We ran r2SCAN + spin-orbit coupling on conduction electrons in LuCuS2 [P3m1, No. 156] and found that its S at carrier concentration 1e+18 cm⁻³ and T = 300 K is -604 μV K⁻¹, its S at carrier concentration 1e+19 cm⁻³ and T = 300 K is -407 μV K⁻¹, its S at carrier concentration 1e+20 cm⁻³ and T = 300 K is -220 μV K⁻¹ and its S at carrier concentration 1e+21 cm⁻³ and T = 300 K is -88 μV K⁻¹.
When Cs3PuO4(OH)2·3H2O [C2/c, No. 15] is calculated with DFT-r2SCAN (remark: without LO-TO splitting), the maximum zone-center phonon frequency (no LO-TO splitting) is 3715 cm-1.
We ran DFT-r2SCAN on Pr2InGe2 [P4/mbm, No. 127] and found that its intrinsic resistivity at 300 K is 52 μΩ·cm.
When AgGaTeS [Cc, No. 9] is calculated with r2SCAN+rVV10 and r2SCAN, the stiffness coefficient c11 is 84.0 GPa, the stiffness coefficient c12 is 40.1 GPa, the stiffness coefficient c13 is 49.8 GPa, the stiffness coefficient c22 is 87.1 GPa, the stiffness coefficient c23 is 52.8 GPa and the stiffness coefficient c33 is 68.4 GPa.